Computed values

compound, space group, theory, result
monoclinic Np₂RbSbS₈, #8, r²SCAN+rVV10, "unsigned on-site spin magnetic moment (Np, w/ SOC) 2.77 μB; total spin magnetization with SOC 5.74 μB per formula unit"
NH4YbCl3, R3, r2SCAN meta-GGA, "conduction-band density-of-states effective mass 0.46 mₑ; 300 K effective density of conduction-band states N_C 7.7e+18 cm^-3; energy distance from the lowest conduction band to the next 1.09 eV; m*_DOS,h 47 mₑ; N_V (300 K) 8e+21 cm^-3; energy separation between the two highest valence bands 0.00 eV"
orthorhombic GaPd₂Y₂, #71, r2SCAN meta-GGA, λ at the reflectance dip 400 nm; dip reflectance 31 %
NaPb2NpO6, P21/c, r²SCAN shifted to the HSE06 gap, calculated E_onset − E_g 0.07 eV; direct optical absorption onset E_onset at 10 μm⁻¹ 3.59 eV; direct absorption coefficient at 589 nm 0.00 per μm; theoretical maximum power conversion efficiency of a 0.5 μm thick solar cell from direct absorption 11.8 %
triclinic C₆H₆O₃, #2, r²SCAN+rVV10, ⟨q_Bader⟩(C) 0.43 e; ⟨q_Bader⟩(H) 0.18 e; ⟨q_Bader⟩(O) -1.22 e
monoclinic VMn₂I₆, #12, r²SCAN+U+rVV10 shifted to the HSE06 gap, 589 nm refractive index for polarization 36° off the c-axis 2.20; refractive index at 589 nm for light polarized along b 2.28; real part of the refractive index at 589 nm with the electric field 50° off the a axis 2.28
orthorhombic C₁₀H₈CdN₆S₂, #64, r²SCAN+rVV10, calculated electronic band gap 2.3 eV
hexagonal In₃PdCa₃Si₂, #189, r2SCAN meta-GGA, ⟨q_Bader⟩(Ca) 1.36 e; ⟨q_Bader⟩(Pd) -1.19 e; ⟨q_Bader⟩(In) -0.03 e; ⟨q_Bader⟩(Si) -1.40 e
orthorhombic Sn₃Rh₄La₂, #64, r2SCAN meta-GGA, R at λ = 450 nm 46 %; R at λ = 550 nm 51 %; R at λ = 633 nm 52 %; R at λ = 650 nm 52 %
trigonal VKTeO₆, #163, r2SCAN meta-GGA, energy separation between the two highest valence bands 0.00 eV
hexagonal Sn₂Pd₄CaBa, #187, r2SCAN meta-GGA, Ba 5p PDOS per atom integrated over occupied states 6.0; centroid of the occupied Ba 5p PDOS (E_F = 0) -13.81 eV; Pd 4d PDOS per atom integrated over occupied states 9.5; centroid of the occupied Pd 4d PDOS (E_F = 0) -2.98 eV; Sn 5s PDOS per atom integrated over occupied states 1.5; centroid of the occupied Sn 5s PDOS (E_F = 0) -7.74 eV
rhombohedral In₂MnCaCl₆, #148, r²SCAN+U+rVV10, convex hull distance ΔE_hull 27 meV atom⁻¹; density ρ 3.33 g/cm^3